Simulation summary

Ac$_{6}$NiI$_{10}$ (No. 2) by r²SCAN+rVV10 -> mass density 5.83 g/cm^3, E$_{hull}$ (compound itself excluded from the hull) 40 meV per atom, cohesion energy 3.95 eV atom⁻¹
Tl3PbInTe3 (Fmm2) by r²SCAN+rVV10 -> mass density 8.55 g/cm^3, E$_{hull}$ (compound itself excluded from the hull) 16 meV per atom, cohesion energy 2.91 eV atom⁻¹